Crystal; Symmetry; Case; Functional; Remark; Ratio of ideal shear strength to shear modulus
rhombohedral GeTe (germanium monotelluride); R3m, no. 160; polar rhombohedral structure, in shear on (01-1-1) along [10-11], other stresses relaxed; r2SCAN meta-GGA; "this method missed its lab check; the functionals may not fail in the same way"; 0.040